## Li2CaHfF8 [I-4], Cl substituting for F (next to 1 Hf and 1 Li), 1 in 32
SevenNet-0 (machine-learned potential) results
energy of substitution: 2.91 eV

## tetragonal In$_2$Ga$_2$BAs$_5$ [I-4m2, No. 119], Si$_{\mathrm{B}}$ center, substituted fraction x = 1/5
PET-MAD-S 1.6 (machine-learned potential) results
energy of substitution: -1.44 eV

## ScInN2 [R3m], S substituting for N (site 2 of 8), 1 in 24
GGA-PBEsol results
energy of substitution: 0.61 eV

## NaHF2 [Pnnm], Mg substituting for Na, 1 in 8
MACE-MPA-0+D3(BJ) (machine-learned potential) results
energy of substitution: -0.80 eV

## trigonal ZnS [P3m1, No. 156], Si$_{\mathrm{S}}$ center (site 6 of 8), substituted fraction x = 1/24
SOGGA results
remark: doubtful: it includes the strain energy of another functional's geometry
energy of substitution: 4.54 eV

## orthorhombic Sr$_2$OTe [Cmcm, No. 63], Br$_{\mathrm{Te}}$ center, substituted fraction x = 1/8
GGA-PBEsol results
energy of substitution: 0.19 eV

## monoclinic In$_3$Ga$_4$AsSb$_6$ [Cm, No. 8], S$_{\mathrm{Sb}}$ center (site 1 of 6), substituted fraction x = 1/18
HSE06 hybrid DFT results
remark: doubtful: it includes the strain energy of another functional's geometry
energy of substitution: -0.40 eV

## triclinic RhSi$_3$As$_2$ [P1, No. 1], Pt$_{\mathrm{Rh}}$ center (site 2 of 2), substituted fraction x = 1/6
PET-OMat-S (machine-learned potential) results
energy of substitution: -0.04 eV

## tetragonal SrIr$_2$In$_2$ [I4/mmm, No. 139], Al$_{\mathrm{In}}$ center, substituted fraction x = 1/10
r2SCAN meta-GGA results
energy of substitution: -0.62 eV

## hexagonal Hf$_2$Zr$_2$Al$_3$ [P6/mmm, No. 191], Ti$_{\mathrm{Zr}}$ center, substituted fraction x = 1/12
r2SCAN+SOC results
remark: doubtful: it includes the strain energy of another functional's geometry
energy of substitution: 0.55 eV

## tetragonal ordered ZnGe$_{0.5}$Si$_{0.5}$P$_2$ [I-4, No. 82], Sn$_{\mathrm{Si}}$ center, substituted fraction x = 1/4
OFR2 results
remark: doubtful: it includes the strain energy of another functional's geometry
energy of substitution: 0.68 eV

## tetragonal Rh$_2$NiAl [P4/mmm, No. 123], Fe$_{\mathrm{Al}}$ center, substituted fraction x = 1/8
GGA-PBEsol results
energy of substitution: 2.39 eV

## tetragonal Ti$_3$Pd$_5$ [P4/mmm, No. 123], Ge$_{\mathrm{Ti}}$ center (next to 10 Pd and 4 Ti), substituted fraction x = 1/12
r2SCAN meta-GGA results
energy of substitution: 1.13 eV

## MgHf2Ni9 [P4/mmm], Zr substituting for Hf, 1 in 8
MACE-MPA-0 (machine-learned potential) results
energy of substitution: 0.38 eV

## tetragonal Ti$_3$Pt$_2$Ga [P4/mmm, No. 123], Hg$_{\mathrm{Ga}}$ center, substituted fraction x = 1/4
r2SCAN+rVV10+SOC results
remark: doubtful: it includes the strain energy of another functional's geometry
energy of substitution: 0.91 eV

## ScHfZr6 [Amm2], V substituting for Hf, 1 in 4
r2SCAN+D3(BJ)-ATM results
energy of substitution: 1.14 eV

## perovskite LiNiH$_3$, O$_{\mathrm{H}}$ center, substituted fraction x = 1/24
GGA-PBEsol results
energy of substitution: -1.33 eV

## Ta2W3S5Se5 [Cm], Te substituting for Se (site 1 of 5), 1 in 15
TM results
remark: doubtful: it includes the strain energy of another functional's geometry
energy of substitution: 0.79 eV

## beta-Li$_3$TaO$_4$ [C2/c, No. 15], P$_{\mathrm{O}}$ center (site 4 of 4), substituted fraction x = 1/16
DFT-LDA results
remark: doubtful: it includes the strain energy of another functional's geometry
energy of substitution: 8.29 eV

## tetragonal Hf$_4$NiSi [I422, No. 97], Pt$_{\mathrm{Ni}}$ center, substituted fraction x = 1/4
PET-OMat-S (machine-learned potential) results
energy of substitution: -1.36 eV

## Bi4Sb2S2Te7 [P1], Sn substituting for Bi (site 3 of 4), 1 in 8
rVV10 results
energy of substitution: 0.19 eV

## orthorhombic CuHg$_2$InS$_4$ [Pmn2$_1$, No. 31], Si$_{\mathrm{In}}$ center, substituted fraction x = 1/4
r2SCAN+SOC results
energy of substitution: 1.19 eV

## orthorhombic TiTaW$_2$Co$_{12}$ [Amm2, No. 38], Hf$_{\mathrm{W}}$ center (site 1 of 2), substituted fraction x = 1/4
r2SCAN+SOC results
remark: doubtful: it includes the strain energy of another functional's geometry
energy of substitution: -0.74 eV

## cinnabar (HgS) [P3221], Mo substituting for Hg, 1 in 12
SevenNet-l3i5 (machine-learned potential) results
remark: doubtful: it includes the strain energy of another functional's geometry
energy of substitution: 0.62 eV

## tetragonal ordered La$_4$As$_{2.5}$P$_{0.5}$ [I-4, No. 82], K$_{\mathrm{La}}$ center (9-fold site), substituted fraction x = 1/16
r2SCAN meta-GGA results
remark: doubtful
energy of substitution: 1.20 eV

## C40 CrSi$_2$ [P6$_2$22, No. 180], Te$_{\mathrm{Si}}$ center, substituted fraction x = 1/18
DFT-LDA results
remark: doubtful: it includes the strain energy of another functional's geometry
energy of substitution: 4.89 eV

## cubic Ba$_2$RuInO$_6$ [Fm-3m, No. 225], N$_{\mathrm{O}}$ center, substituted fraction x = 1/18
SevenNet-0+D3(BJ) (machine-learned potential) results
remark: not the ground state
energy of substitution: 3.56 eV

## monoclinic MgAl$_2$GeN$_4$ [Pm, No. 6], As$_{\mathrm{N}}$ center (next to 1 Al, 1 Ge and 2 Mg), substituted fraction x = 1/16
r2SCAN+D3(BJ)-ATM results
energy of substitution: 4.95 eV

## rhombohedral Sc$_5$Ti$_3$N$_8$ [R-3m, No. 166], Ta$_{\mathrm{Sc}}$ center (site 3 of 3), substituted fraction x = 1/10
GGA-PBEsol results
energy of substitution: 1.52 eV

## hexagonal ordered Sc$_5$Sb$_{1.5}$As$_{1.5}$ [P-62m, No. 189], P$_{\mathrm{As}}$ center, substituted fraction x = 1/6
r2SCAN meta-GGA results
energy of substitution: 0.00 eV

## trigonal ordered Ba$_{0.5}$Ca$_{0.5}$ZnGa [P-3m1, No. 164], Al$_{\mathrm{Ga}}$ center, substituted fraction x = 1/8
vdW-DF-cx results
remark: doubtful: it includes the strain energy of another functional's geometry
energy of substitution: 0.46 eV

## HfNi4Al3 [P4/mmm], Pb substituting for Al (site 3 of 3), 1 in 12
mBEEF results
remark: doubtful: it includes the strain energy of another functional's geometry
energy of substitution: 2.66 eV